Simulation summary

(100)-oriented ordered Cd0.6Hg0.4Te surface [Imm2, no. 44], 9.2 Å film | HSE06 | E_surf: 0.19 J/m²
(100)-oriented Ba4SbTe2Br surface [I4/mmm, no. 139], 3.4 Å film | HSE06 | E_surf: 0.33 J/m²
(100)-oriented YInV2O8 surface [I-4m2, no. 119], 7.0 Å film | PET-MAD-S 1.6 (machine-learned potential) | E_surf: 0.59 J/m²
(100)-oriented YIr3 surface [C2/m, no. 12], 4.3 Å film | vdW-DF-cx (remark: doubtful: it includes the strain energy of another functional's geometry) | E_surf: 2.73 J/m²
RuRh2Pt [I-4m2], (100) surface, 3.8 Å film | TM (remark: doubtful: it includes the strain energy of another functional's geometry) | E_surf: 3.04 J/m²
(110)-oriented Ti3Fe4Ga surface [P4/mmm, no. 123], 8.2 Å film | SOGGA (remark: doubtful: it includes the strain energy of another functional's geometry) | E_surf: 2.72 J/m²
(110)-oriented WPd4Au surface [Pmmm, no. 47], 6.8 Å film | r2SCAN+D3(BJ)-ATM+SOC (remark: doubtful: it includes the strain energy of another functional's geometry) | E_surf: 1.91 J/m²
(101)-oriented MnFe2Ni3 surface [P4/nmm, no. 129], 9.9 Å film | SevenNet-0 (machine-learned potential) | E_surf: 1.97 J/m²